DFT results

an individual Bi adatom at the Cu(111) B-step with triangular microfacets was studied in DFT-PBEsol (remark: the same calculation in r2SCAN+rVV10 missed its lab check on barriers), where its hopping barrier on the upper terrace equals 0.033 eV, its hopping barrier along the step's foot equals 0.311 eV, its barrier for descending the step by a hop, from its upper edge equals 0.646 eV, its Ehrlich-Schwoebel barrier by a hop (descent saddle less terrace saddle) equals 0.591 eV, its barrier for descending the step by exchange, from its upper edge equals 0.054 eV and its Ehrlich-Schwoebel barrier by exchange (descent saddle less terrace saddle) equals 0.000 eV. Within r2SCAN+rVV10, a single Fe adatom at a close-packed step of Ag(100) (remark: this method missed its lab check on barriers; the adatom is metastable, as it's lower once it enters or rearranges the surface) is found to have a hopping barrier on the upper terrace of 0.591 eV, a hopping barrier along the step's foot of 0.375 eV, a barrier for descending the step by a hop, from its upper edge of 0.842 eV, a Ehrlich-Schwoebel barrier by a hop (descent saddle less terrace saddle) of 0.324 eV, a barrier for descending the step by exchange, from its upper edge of 0.289 eV and a Ehrlich-Schwoebel barrier by exchange (descent saddle less terrace saddle) of -0.230 eV. a single In adatom at a close-packed step of Ta(110) was studied in r2SCAN+rVV10 (remark: this method missed its lab check on barriers; the program warned about an electronic state; the slab's magnetism may be an artefact), where its hopping barrier on the upper terrace equals 0.130 eV, its barrier for descending the step by a hop, from its upper edge equals 0.632 eV, its Ehrlich-Schwoebel barrier by a hop (descent saddle less terrace saddle) equals 0.423 eV, its barrier for descending the step by exchange, from its upper edge equals 0.697 eV and its Ehrlich-Schwoebel barrier by exchange (descent saddle less terrace saddle) equals 0.488 eV. Within DFT-PBEsol, a single Ru adatom at an A step (with a square microfacet), with Al in every third site of its edge, of Ru(0001) (remark: the same calculation in r2SCAN+rVV10 missed its lab check on barriers; a lower route may have been missed; the added element's arrangement is assumed) is found to have a hopping barrier on the upper terrace of 0.795 eV, a hopping barrier along the step's foot of 1.563 eV and a barrier for descending the step by exchange, from its upper edge of 0.525 eV. Within r2SCAN+rVV10, a single Ir adatom at an A step (with a square microfacet) of Au(111) (remark: this method missed its lab check on barriers; the adatom is metastable, as it's lower once it enters or rearranges the surface) is found to have a hopping barrier on the upper terrace of 0.189 eV, a hopping barrier along the step's foot of 0.858 eV, a barrier for descending the step by a hop, from its upper edge of 0.603 eV, a Ehrlich-Schwoebel barrier by a hop (descent saddle less terrace saddle) of 0.253 eV, a barrier for descending the step by exchange, from its upper edge of 0.007 eV and a Ehrlich-Schwoebel barrier by exchange (descent saddle less terrace saddle) of -0.343 eV. a single W adatom at an A step (with a square microfacet) of Zr(0001) was studied in RPBE (remark: the same calculation in r2SCAN+rVV10 missed its lab check on barriers; the adatom is metastable, as it's lower once it enters or rearranges the surface; it may sink or react before it hops; the program warned about an electronic state; the slab's magnetism may be an artefact), where its hopping barrier on the upper terrace equals 0.263 eV, its barrier for descending the step by a hop, from its upper edge equals 0.128 eV, its Ehrlich-Schwoebel barrier by a hop (descent saddle less terrace saddle) equals -0.749 eV, its barrier for descending the step by exchange, from its upper edge equals 0.000 eV and its Ehrlich-Schwoebel barrier by exchange (descent saddle less terrace saddle) equals -0.876 eV. a single Au adatom at a close-packed step of fcc Co(100) was studied in r2SCAN+rVV10 (remark: this method missed its lab check on barriers), where its hopping barrier on the upper terrace equals 0.403 eV, its hopping barrier along the step's foot equals 0.185 eV, its barrier for descending the step by a hop, from its upper edge equals 0.541 eV, its Ehrlich-Schwoebel barrier by a hop (descent saddle less terrace saddle) equals 0.120 eV, its barrier for descending the step by exchange, from its upper edge equals 0.793 eV and its Ehrlich-Schwoebel barrier by exchange (descent saddle less terrace saddle) equals 0.372 eV. Within RPBE, a single Ag adatom at an A step (with a square microfacet) of Rh(111) (remark: the same calculation in r2SCAN+rVV10 missed its lab check on barriers) is found to have a hopping barrier on the upper terrace of 0.066 eV, a hopping barrier along the step's foot of 0.236 eV, a barrier for descending the step by a hop, from its upper edge of 0.264 eV and a Ehrlich-Schwoebel barrier by a hop (descent saddle less terrace saddle) of 0.213 eV. Within r2SCAN+rVV10, a single Ti adatom at a close-packed step of Ni(100) (remark: this method missed its lab check on barriers) is found to have a hopping barrier on the upper terrace of 0.513 eV, a hopping barrier along the step's foot of 0.377 eV, a barrier for descending the step by a hop, from its upper edge of 1.233 eV, a Ehrlich-Schwoebel barrier by a hop (descent saddle less terrace saddle) of 1.008 eV, a barrier for descending the step by exchange, from its upper edge of 0.578 eV and a Ehrlich-Schwoebel barrier by exchange (descent saddle less terrace saddle) of 0.353 eV. Within DFT-PBEsol, a single Al adatom at a close-packed step on the V(110) surface (remark: the same calculation in r2SCAN+rVV10 missed its lab check on barriers) is found to have a hopping barrier on the upper terrace of 0.097 eV, a hopping barrier along the step's foot of 0.249 eV, a barrier for descending the step by a hop, from its upper edge of 1.022 eV, a Ehrlich-Schwoebel barrier by a hop (descent saddle less terrace saddle) of 0.887 eV, a barrier for descending the step by exchange, from its upper edge of 0.178 eV and a Ehrlich-Schwoebel barrier by exchange (descent saddle less terrace saddle) of 0.044 eV. an individual Sn adatom at the Hf(0001) B-step with triangular microfacets was studied in DFT-PBEsol (remark: the same calculation in r2SCAN+rVV10 missed its lab check on barriers), where its hopping barrier on the upper terrace equals 0.231 eV, its hopping barrier along the step's foot equals 0.272 eV, its barrier for descending the step by a hop, from its upper edge equals 0.947 eV, its Ehrlich-Schwoebel barrier by a hop (descent saddle less terrace saddle) equals 0.768 eV, its barrier for descending the step by exchange, from its upper edge equals 0.145 eV and its Ehrlich-Schwoebel barrier by exchange (descent saddle less terrace saddle) equals -0.034 eV. a single Mg adatom at an A step (with a square microfacet) of Al(111) was studied in r2SCAN+rVV10 (remark: this method missed its lab check on barriers), where its hopping barrier on the upper terrace equals 0.019 eV, its hopping barrier along the step's foot equals 0.236 eV, its barrier for descending the step by a hop, from its upper edge equals 0.207 eV, its Ehrlich-Schwoebel barrier by a hop (descent saddle less terrace saddle) equals 0.166 eV, its barrier for descending the step by exchange, from its upper edge equals 0.114 eV and its Ehrlich-Schwoebel barrier by exchange (descent saddle less terrace saddle) equals 0.072 eV.